Task: estimate the LDA result for HfSi₂O₆ (Cm, #8).
Answer: effective mass of electrons 0.96 m0

Task: estimate the r2SCAN+D3(BJ) result for In₂Ga₂SSe₃ (Cm, #8).
Answer: effective mass of electrons 0.18 m0

Q: What does LDA give for SrGe₂Se₃ (P3̄m1, #164)?
A: The effective mass of electrons is 0.17 m0.

Q: What does PBEsol give for MgGa2HfO6 (R3)?
A: The effective mass of electrons is 0.36 m0.